| Compound | Space group | Case | Theory | Remark | Result |
|---|---|---|---|---|---|
| UZrN2 | R-3m, no. 166 | - | r²SCAN | - | net moment 0.53 μB/atom |
| Pd4Pb(121) | I4/m, no. 87 | - | the study of adsorption in HSE06+D4 (starting from r2SCAN's structures) | - | adsorption energy of H by HSE06+D4 -0.83 eV; adsorption energy of S by HSE06+D4 -1.47 eV; adsorption energy of H less that of S by HSE06+D4 0.63 eV |
| KNbTe2 | R3m | (11-20) surface | r2SCAN+rVV10 | - | ionization energy 3.35 eV |
| Ni(BF4)F | C2/c, no. 15 | - | r2SCAN+U+rVV10 | - | net moment 0.00 μB/atom |
| GeNb2O7 | C2, no. 5 | - | r²SCAN | - | volume 12.6 Å³/atom |
| MnRhPdGa(001) | P21/m, no. 11 | - | r²SCAN | - | work function 4.71 eV |
| WMo | Cmmm | - | r²SCAN | - | density 14.72 g/cm³; energy above competing phases 7 meV/atom; cohesive energy 6.80 eV/atom; states at Fermi level 0.46 per eV per atom |
| CsSc2O2N | P-3m1 | (0001) surface | r2SCAN+rVV10 | may be polar | surface energy 2.07 J/m2 |